Calculated properties

amorphous SiO2 with 4.1 OH/nm², reaction [C2H2N3]* + Ru(EtCp)2 → EtCp* + [C2H2N3]Ru(EtCp) (Ru(EtCp)2 = bis(ethylcyclopentadienyl)ruthenium) at a full inhibitor layer of 1,2,4-triazole (bound by triazole + OH* → C2H2N3* + H2O; 3.4 per nm²), 1.45 nm² supercell, gas pressure 10 Pa by transition-state theory on HSE06-D3(BJ)//r2SCAN+rVV10 (remark: not checked against measurements; one patch of a glass that a learned potential made; the by-product is still bonded; the slab has a lower form; with estimated vibrations) => E_a for desorption of the gaseous product (Arrhenius, 250 °C) 0.95 eV, decadic logarithm of the rate constant for release of the gaseous product from the surface in s⁻¹ at 250 °C 10.1
fluorine-functionalized amorphous Al2O3 at a coverage of 7.2 F/nm², reaction F* + SiMe3(NMe2) → NMe2* + SiMe3F (SiMe3(NMe2) = (dimethylamino)trimethylsilane), 1.11 nm² supercell, gas pressure 10 Pa by transition-state theory on rev-vdW-DF2//r2SCAN+rVV10 (remark: not checked against measurements; one patch of a glass that a learned potential made; other bonds change too; the slab has a lower form) => E_a for desorption of the gaseous product (Arrhenius, 250 °C) 0.75 eV, decadic logarithm of the rate constant for release of the gaseous product from the surface in s⁻¹ at 250 °C 9.4
amorphous HfO2 with 6.7 OH/nm², reaction O-H* + HfCp2Me2 → O-Hf(C5H5)2Me* + CH4 (HfCp2Me2 = bis(cyclopentadienyl)dimethylhafnium), 1.19 nm² supercell, gas pressure 10 Pa by transition-state theory on rev-vdW-DF2//r2SCAN+rVV10 (remark: not checked against measurements; one patch of a glass that a learned potential made) => E_a for desorption of the gaseous product (Arrhenius, 250 °C) 0.16 eV, decadic logarithm of the rate constant for release of the gaseous product from the surface in s⁻¹ at 250 °C 11.4
beta-Si3N4 (0001) with 6.0 OH and 6.0 NH groups per nm², reaction O-H* + Ru(EtCp)(NC4H4) → O-Ru(EtCp)* + pyrrole (Ru(EtCp)(NC4H4) = (ethylcyclopentadienyl)(pyrrolyl)ruthenium), 1.50 nm² supercell, gas pressure 10 Pa by transition-state theory on HSE06-D3(BJ)//r2SCAN+rVV10 (remark: not checked against measurements; the slab has a lower form) => E_a for desorption of the gaseous product (Arrhenius, 250 °C) 0.97 eV, decadic logarithm of the rate constant for release of the gaseous product from the surface in s⁻¹ at 250 °C 8.3